* cupric oxide (No. 166), in the unit cell of NiO: DFT (PBEsol) density of states within about 0.4 eV of the Fermi level 0.689 states/eV per atom, highest zone-centre vibration of the computed cell 426.3 cm⁻¹
* W₆AlSiC₄ (No. 187): r2SCAN meta-GGA density of states within about 0.4 eV of the Fermi level 0.586 states/eV per atom
* TaNb5P6 (Imm2), +1.2% biaxial strain in the (010) plane: optB88-vdW density of states within about 0.4 eV of the Fermi level 0.275 states/eV per atom
* W₃Mo (No. 10): PBE+SOC density of states within about 0.4 eV of the Fermi level 0.517 states/eV per atom
* HfNb5CN5 (P3m1), at 8 GPa: r2SCAN meta-GGA density of states within about 0.4 eV of the Fermi level 0.386 states/eV per atom
* Pd₂RuPtSi₈ (No. 25), in the unit cell of Co₂RuPtSi₈: DFT (PBEsol) density of states within about 0.4 eV of the Fermi level 0.186 states/eV per atom
* HfZrN₂ (No. 5): DFT (PBEsol) density of states within about 0.4 eV of the Fermi level 0.307 states/eV per atom
* Ti2C (Fd-3m), -0.8% biaxial strain in the (110) plane: PW91 density of states within about 0.4 eV of the Fermi level 0.540 states/eV per atom
* Fe2IrPd (P4/mmm), +1.6% biaxial strain in the (001) plane: RPBE (remark: doubtful: the average over energy may be far from the value at the Fermi level itself, and can even change the other way) density of states within about 0.4 eV of the Fermi level 0.751 states/eV per atom
* B3NSb2 (P3m1): DFT (PBE) density of states within about 0.4 eV of the Fermi level 0.179 states/eV per atom
* Hf₂TiVO₈ (No. 12), (001) plane strained biaxially by -0.8%: DFT (PBE) (remark: doubtful) density of states within about 0.4 eV of the Fermi level 0.247 states/eV per atom, spin polarisation near the Fermi level 98.50 %
* Cu₃S₂Se (No. 187): DFT-LDA density of states within about 0.4 eV of the Fermi level 0.299 states/eV per atom